DFT results

low-density amorphous InGaZnO4 (5.24 g/cm³), O atom (bonded to 1 In, 1 Ga and 1 Zn; to 1 In, 1 Ga and 2 Zn without the defect; 3.37 Å from the defect) at interstitial H (charge -1; as a hydroxyl; nearest metals Ga at 2.5 Å, In at 2.6 Å, In at 2.9 Å, Ga at 2.9 Å and In at 3.0 Å) / LAK on r2SCAN geometries (remark: such values missed their lab check; a learned potential made the glass; metals trap two of the electrons, and in HSE06 such forms are almost never as stable as charge +1; includes a lasting rearrangement of the glass) / ¹⁷O QCC (C_Q) 3.65 MHz